Computed values

According to r²SCAN+U, Fe4Mn3O24V6 in P-1 has a number of 3d electrons per manganese atom in filled states of 5.1, a Mn 3d-band center vs. VBM (occupied states) of -2.55 eV, a number of 3d electrons per iron atom in filled states of 5.6, a Fe 3d-band center vs. VBM (occupied states) of -6.74 eV, a number of 3d electrons per vanadium atom in filled states of 2.9 and a V 3d-band center vs. VBM (occupied states) of -4.38 eV.
At the r2SCAN level, Au2InLa6 in Immm shows a number of 5s electrons per indium atom in filled states of 1.2, a normalized first moment of the occupied In 5s projected density of states about EF of -5.36 eV, a number of 5p electrons per indium atom in filled states of 2.3 and a normalized first moment of the occupied In 5p projected density of states about EF of -1.38 eV.
At the r2SCAN level, Ag2Ba3Ca2 in C2/m shows a number of 5p electrons per barium atom in filled states of 6.0, a normalized first moment of the occupied Ba 5p projected density of states about EF of -14.58 eV, a number of 4d electrons per silver atom in filled states of 9.9 and a normalized first moment of the occupied Ag 4d projected density of states about EF of -4.98 eV.
According to r2SCAN, Ca5Pt2Bi in I4/mcm has a number of 5d electrons per platinum atom in filled states of 9.5, a normalized first moment of the occupied Pt 5d projected density of states about EF of -3.08 eV, a number of 6s electrons per bismuth atom in filled states of 1.9, a normalized first moment of the occupied Bi 6s projected density of states about EF of -11.01 eV, a number of 6p electrons per bismuth atom in filled states of 4.8 and a normalized first moment of the occupied Bi 6p projected density of states about EF of -2.47 eV.
According to r2SCAN, Au6Pd2Y in C2/m has a number of 4d electrons per yttrium atom in filled states of 2.1, a normalized first moment of the occupied Y 4d projected density of states about EF of -3.51 eV, a number of 4d electrons per palladium atom in filled states of 9.4, a normalized first moment of the occupied Pd 4d projected density of states about EF of -2.56 eV, a number of 5d electrons per gold atom in filled states of 9.7 and a normalized first moment of the occupied Au 5d projected density of states about EF of -4.48 eV.
According to r2SCAN, Ga6LaNi6 in Immm has a number of 5d electrons per lanthanum atom in filled states of 2.6, a normalized first moment of the occupied La 5d projected density of states about EF of -3.19 eV, a number of 4f electrons per lanthanum atom in filled states of 0.2, a normalized first moment of the occupied La 4f projected density of states about EF of -2.03 eV, a number of 3d electrons per nickel atom in filled states of 8.8 and a normalized first moment of the occupied Ni 3d projected density of states about EF of -2.02 eV.
At the r²SCAN+rVV10 level, Hf2SbSe6 in C2/m shows a number of 5d electrons per hafnium atom in filled states of 2.6, a number of 5s electrons per antimony atom in filled states of 1.7, a normalized first moment of the occupied Sb 5s projected density of states about EF of -9.15 eV, a number of 5p electrons per antimony atom in filled states of 2.5, a number of 4p electrons per selenium atom in filled states of 4.5 and a normalized first moment of the occupied Se 4p projected density of states about EF of -2.59 eV.
At the r2SCAN level, CFe2Nd2Si2 in C2/m shows a number of 5d electrons per neodymium atom in filled states of 2.2, a number of 3d electrons per iron atom in filled states of 6.8, a normalized first moment of the occupied Fe 3d projected density of states about EF of -2.43 eV, a number of 3p electrons per silicon atom in filled states of 3.0, a normalized first moment of the occupied Si 3p projected density of states about EF of -2.83 eV and a number of 2p electrons per carbon atom in filled states of 3.2.
According to r²SCAN+rVV10, NaPbYO3 in P21/m has a number of 2p electrons per oxygen atom in filled states of 5.0 and an O 2p-band center vs. VBM (occupied states) of -1.83 eV.
According to r2SCAN, FeGa2La in Cmcm has a number of 4s electrons per gallium atom in filled states of 1.2, a normalized first moment of the occupied Ga 4s projected density of states about EF of -6.37 eV, a number of 4p electrons per gallium atom in filled states of 2.2 and a normalized first moment of the occupied Ga 4p projected density of states about EF of -2.53 eV.
At the r2SCAN level, Ga2RhY6 in P-62m shows a number of 4d electrons per yttrium atom in filled states of 2.0, a normalized first moment of the occupied Y 4d projected density of states about EF of -1.44 eV, a number of 4d electrons per rhodium atom in filled states of 8.4, a normalized first moment of the occupied Rh 4d projected density of states about EF of -2.50 eV, a number of 4s electrons per gallium atom in filled states of 1.2 and a normalized first moment of the occupied Ga 4s projected density of states about EF of -6.10 eV.
According to r2SCAN, Ba2GePd6Sb in C2/m has a number of 5p electrons per barium atom in filled states of 6.0, a normalized first moment of the occupied Ba 5p projected density of states about EF of -13.60 eV, a number of 4d electrons per palladium atom in filled states of 9.5, a normalized first moment of the occupied Pd 4d projected density of states about EF of -2.81 eV, a number of 4s electrons per germanium atom in filled states of 1.4 and a normalized first moment of the occupied Ge 4s projected density of states about EF of -9.29 eV.
According to r2SCAN, GaIr2PdSc4 in R-3m has a number of 3d electrons per scandium atom in filled states of 1.8, a normalized first moment of the occupied Sc 3d projected density of states about EF of -2.64 eV, a number of 5d electrons per iridium atom in filled states of 8.1, a normalized first moment of the occupied Ir 5d projected density of states about EF of -2.91 eV, a number of 4d electrons per palladium atom in filled states of 9.3 and a normalized first moment of the occupied Pd 4d projected density of states about EF of -3.75 eV.
At the r²SCAN+U level, CaMnO6SrTi in Pma2 shows a number of 3d electrons per manganese atom in filled states of 4.8, a Mn 3d-band center vs. VBM (occupied states) of -4.16 eV, a number of 3d electrons per titanium atom in filled states of 1.9, a Ti 3d-band center vs. VBM (occupied states) of -3.41 eV, a number of 2p electrons per oxygen atom in filled states of 5.1 and an O 2p-band center vs. VBM (occupied states) of -2.33 eV.
At the r2SCAN level, Cu4Ga6La in P-6m2 shows a number of 5d electrons per lanthanum atom in filled states of 2.3, a normalized first moment of the occupied La 5d projected density of states about EF of -2.85 eV, a number of 4f electrons per lanthanum atom in filled states of 0.2, a normalized first moment of the occupied La 4f projected density of states about EF of -1.55 eV, a number of 3d electrons per copper atom in filled states of 9.7 and a normalized first moment of the occupied Cu 3d projected density of states about EF of -3.80 eV.
According to r²SCAN+rVV10, C20H16N14Ni in P-1 has a number of 1s electrons per hydrogen atom in filled states of 0.6 and a H 1s-band center vs. VBM (occupied states) of -6.48 eV.